compound & system & functional & remark & ruthenium 3d5/2 electron binding energy below the Fermi level after calibration against a single experimental peak [eV] & ΔBE(Ru 3d5/2) vs. the substrate peak [eV] \\
\hline
Ru(0001)-(1×1)-H with H in all fcc hollows & surface Ru atom (bonded to 2 H and 9 Ru, and to C of the adsorbate; 0.1 Å above the adsorbate-free surface's top heavy atom) beside reacted C2H2 (turned into C2H3 (with H from the slab, on Ru)), θ = 0.99 nm⁻² & RPBE ΔSCF on r2SCAN+rVV10 geometries & other products may be lower & 280.02 & 0.02 \\